DFT results

Within r2SCAN, monoclinic CsUO₃Br (P2₁/m, No. 11) is found to have a K0 of 24 GPa. Th3Be2Si2C (R-3m) was studied in r2SCAN, where its K0 equals 123 GPa.